Computed values

Task: estimate the r2SCAN result for YOBr (Pmmn, orthorhombic).
Answer: electronic permittivity by r2SCAN 3.24

Task: estimate the r2SCAN result for the (100) surface of Ca4Cu2ZnSi3 (P21/m).
Answer: surface energy 0.49 J/m²